compound, symmetry, case, theory, remark, formation energy [eV/atom]
Au4Cu2ZrPbTe8, "Amm2, orthorhombic", -, SevenNet-0 (machine-learned potential), -, -0.21
CdIrAlSn, "Cmc21, orthorhombic", -, r²SCAN, -, -0.32
Y2SnC, "P63/mmc, hexagonal", -, PET-OMat-S (machine-learned potential), -, -0.60
BaCaLaN2, "P2/m, monoclinic", -, vdW-DF-cx, doubtful: it includes the strain energy of another functional's geometry, -1.20
Sb4AsTe7, P-3m1, -, HSE06+D3(BJ), -, -0.06
Cs4TlCl5, I4, -, r²SCAN, -, -2.03
Y3Co, "Pnma, orthorhombic", -, BEEF-vdW, doubtful: it includes the strain energy of another functional's geometry, -0.14
ScSb5Se3Te6, Cm, "sheet, 1 layer", MACE-MPA-0+D3(BJ) (machine-learned potential), -, -0.33